Simulation summary

According to DFT-HSE06, Al2CO (aluminum monoxycarbide) (R-3m, rhombohedral) has a computed Eg^dir of 1.766 eV.